r²SCAN gives Ti5Ga3 (space group Cmmm) a density of 5.872 g/cm³, a mean nearest-neighbour (NN) spacing of 2.687 Å, a length of lattice vector c of 4.497 Å and a mean distance d_avg of the 12 nearest atoms from the Ga site of 2.869 Å.

r²SCAN predicts that BaCrF6 (space group Fm-3m) has a density of 2.933 g/cm³, a mean nearest-neighbour (NN) spacing of 1.920 Å, a unit cell dimension a of 8.824 Å and a mean distance d_avg of the 6 nearest atoms from the Ba site of 2.587 Å.

r²SCAN gives AuGeSb (space group F-43m) (+1% uniaxial strain along [110]) a density of 9.247 g/cm³, a mean nearest-neighbour (NN) spacing of 2.824 Å, a d_min(Au–first shell) of 2.821 Å, a largest Au–ligand distance in the first coordination shell of 2.853 Å and a mean ε_trans of -0.433 %.

r²SCAN gives BaSrPt2Pb6 (space group Amm2) a density of 10.39 g/cm³, a mean nearest-neighbour (NN) spacing of 2.926 Å, a unit cell dimension a of 7.165 Å, a b-axis length of 7.200 Å, a length of lattice vector c of 11.51 Å and an average distance from the Pb site to its first coordination shell of 2.763 Å.

GGA-PBEsol gives HfPSe (space group Immm) a density of 8.722 g/cm³, a mean nearest-neighbour (NN) spacing of 2.569 Å, a unit cell dimension a of 3.509 Å, a b-axis length of 4.986 Å, a length of lattice vector c of 12.56 Å and a mean distance d_avg of the 9 nearest atoms from the Hf site of 2.762 Å.

r²SCAN predicts that RhPt5Al4 (space group P4/mmm) has a density of 13.70 g/cm³, a mean nearest-neighbour (NN) spacing of 2.641 Å, a unit cell dimension a of 2.843 Å, a length of lattice vector c of 17.79 Å and a mean distance d_avg of the 12 nearest atoms from the Al site of 2.717 Å.

r²SCAN predicts that Cr3Cu7 (space group C2/m) (remark: not the ground state) has a density of 8.290 g/cm³, a mean nearest-neighbour (NN) spacing of 2.410 Å, a unit cell dimension a of 15.34 Å, a b-axis length of 2.873 Å, a length of lattice vector c of 5.521 Å and an angle between the a and c axes of the conventional cell of 98.44 deg.

r²SCAN predicts that Li2MoF6 (space group P312) has a density of 3.775 g/cm³, a mean nearest-neighbour (NN) spacing of 1.982 Å, a unit cell dimension a of 5.060 Å, a length of lattice vector c of 4.440 Å and a mean distance d_avg of the 6 nearest atoms from the Mo site of 1.967 Å.